First-principles data

pristine NiAl(110), surface Ni atom (bonded to 6 Al and 4 Ni, and to C of the adsorbate; 0.1 Å below the adsorbate-free surface's top heavy atom) beside intact adsorbed HCOOH, adsorbed at an areal density of 1.08/nm² by r2SCAN+rVV10 → shortest Ni–Al bond 2.41 Å, length of the longest nickel–aluminum bond 2.68 Å, shortest Ni–Ni bond length 2.76 Å, longest Ni–Ni bond 3.01 Å, length of the Ni-C bond to the adsorbed species 1.96 Å